DFT results

compound; space group; case; theory; remark; result
second intermediate in the aqueous oxidation of the Ga-As bond of Ga(OH)2(H2O)-AsH2 (a cluster model of GaAs) by H2O2 with H3O⁺; -; "3 further explicit waters, etchant at 1 mol/L, its parts already together, multistep oxidation; at this point: with the bond whole and no new group other than water on the metal after the oxidant has split"; B3LYP-D4/C-PCM; -; distance between the central Ga and the leaving As 2.489 angstrom
Mo (110), bare; -; (1-ethyl-1,4-cyclohexadiene)(ethylbenzene)ruthenium adsorbed, at a gas pressure of 10 Pa, in a 1.12 nm² simulation cell; transition-state theory on optB88-vdW//r2SCAN+rVV10; "not checked against measurements; crowded by its periodic images; the adsorbed molecule has a nearly broken bond"; log10 of the equilibrium fractional coverage of the molecular (non-dissociated) precursor state at 250 °C, ignoring its reactions 0.0
InGaZnO4 (R3m) with Sb on 25% of the Ga sites (3.1×10²¹ cm⁻³); -; crystal with Ga and Zn in separate layers, periodic array of neutral dopants, at the undoped r2SCAN lattice, no spin-orbit coupling; r²SCAN; "not checked against measurements; the conduction band edge is ill-defined"; "dopant-induced shift of the lowest CBM sublevel -1.201 eV; spectral weight (split conduction band edge, lowest level) 65 %; conduction band edge shift ΔE_c on doping (second-lowest split level) 1.262 eV; spectral weight of the second-lowest level formed by splitting of the conduction band edge E_c 32 %"
an isolated pair of neutral N and Xe atoms; -; lowest electronic state found; scalar-relativistic r2SCAN; -; "highest occupied molecular orbital (HOMO) energy at r = 3 Å -7.78 eV; highest occupied molecular orbital (HOMO) energy at r = 3.25 Å -8.10 eV"
gaseous Nb(NH2)3⁺; -; doublet, cation of: triamidoniobium; ωB97X-D3(BJ); -; zero-point energy 2.063 eV
Rh; Fm3̄m; Rh divacancy; GGA-PBEsol; the same calculation in r2SCAN missed its lab check on diffusion in compounds, but not in pure metals; formation energy 4.06 eV
isolated neutral O–Zr atom pair; -; lowest-energy electronic solution found; scalar-relativistic r2SCAN; -; "highest occupied molecular orbital (HOMO) energy at r = 0.15 Å -4.89 eV; highest occupied molecular orbital (HOMO) energy at r = 0.2 Å -4.87 eV; highest occupied molecular orbital (HOMO) energy at r = 0.25 Å -4.33 eV; highest occupied molecular orbital (HOMO) energy at r = 0.3 Å -3.80 eV; highest occupied molecular orbital (HOMO) energy at r = 0.35 Å -3.43 eV; highest occupied molecular orbital (HOMO) energy at r = 0.4 Å -3.28 eV"
Si(001)-(2×1):H surface, apart from the reacting sites; -; reaction SiH3CH3(g) → SiH2CH3* + H* (dissociative adsorption) at the two atoms of one dimer (bare Ge and bare Ge), A = 2.36 nm² per surface cell; transition-state theory on RPBE//r2SCAN+rVV10; r2SCAN+rVV10 missed its lab check on barriers; "decadic logarithm of the rate per available site in 1/s, from the gas phase over the barrier, at 1 Torr and 400 °C -3.7; decadic logarithm of the rate per available site in 1/s, from the gas phase over the barrier, at 1 Torr and 600 °C -2.4; decadic logarithm of the rate per available site in 1/s, from the gas phase over the barrier, at 1 Torr and 800 °C -1.5; decadic logarithm of the rate per available site in 1/s, from the gas phase over the barrier, at 1 Torr and 1000 °C -0.9"